First-principles data

ordered In0.5Al0.5As (#156), uniaxial ε_[0001] = +3.6%, ε⊥ = 0 by DFT (PBEsol) => mean nearest-neighbour distance 2.550 Å, shortest bond length from Al to its first coordination sphere 2.513 Å, d_max from Al to its first coordination shell 2.533 Å
hafnium nitride (#225), same cell size and shape as TiN by DFT (PBE) => mean nearest-neighbour distance 2.126 Å, average of the 6 shortest interatomic distances from the Hf site 2.126 Å
Ti2Sn3O10 (#65), shear strain of +3% between the [001] and [010] directions by DFT (PBE) => mean nearest-neighbour distance 2.001 Å, shortest bond length from Sn to its first coordination sphere 2.059 Å, d_max from Sn to its first coordination shell 2.121 Å
ordered W0.75Mo0.25Te2 (#25), +3% (010) biaxial strain, out-of-plane dimension fixed by rev-vdW-DF2 => mean nearest-neighbour distance 2.756 Å, shortest bond length from Mo to its first coordination sphere 2.755 Å, d_max from Mo to its first coordination shell 2.758 Å
Sr2ZrRuO6 (#87), uniaxial ε_[100] = +3.6%, ε⊥ = 0 by DFT (PBEsol) => mean nearest-neighbour distance 2.127 Å, shortest bond length from Ru to its first coordination sphere 1.974 Å, d_max from Ru to its first coordination shell 2.000 Å
HfSnSe2Te2, 2D sheet, under an in-plane biaxial strain of +2.4% by DFT (PBE) => mean nearest-neighbour distance 2.789 Å, thickness excluding van der Waals radii 3.642 Å, shortest bond length from Te to its first coordination sphere 2.918 Å, d_max from Te to its first coordination shell 3.041 Å
Na2CdSnSe4 (#121), same cell size and shape as Na2CdSnTe4 by DFT (PBEsol) => mean nearest-neighbour distance 2.813 Å, average of the 2 shortest interatomic distances from the Se site 2.650 Å
Ni4GeSi3 (P21/m), on the lattice of Pt4GeSi3 by DFT (PBEsol) => mean nearest-neighbour distance 2.397 Å, average of the 10 shortest interatomic distances from the Ni site 2.686 Å
CaTiO3 (Pm-3m), on the lattice of SrTiO3 by DFT (PBEsol) => mean nearest-neighbour distance 2.109 Å, average of the 12 shortest interatomic distances from the Ca site 2.755 Å
InSc2AlN4 (#115), uniaxial ε_[100] = -2.25%, ε⊥ = 0 by DFT (PBE) => mean nearest-neighbour distance 2.040 Å, shortest bond length from Al to its first coordination sphere 1.940 Å, d_max from Al to its first coordination shell 1.962 Å
Sn4SSe3 (Pmmm), on the lattice of Ge4SSe3 by DFT (PBEsol) => mean nearest-neighbour distance 2.735 Å, average of the 6 shortest interatomic distances from the Sn site 2.754 Å
ordered Ge1.5Si1.5N4 (#9), +1.5% (001) biaxial strain, out-of-plane dimension fixed by DFT (PBE) => mean nearest-neighbour distance 1.781 Å, shortest bond length from Si to its first coordination sphere 1.743 Å, d_max from Si to its first coordination shell 1.789 Å